First-principles data

compound & functional & mean atomic volume [Å3/atom] \\
\hline
B8 BeTe & r²SCAN & 19.4 \\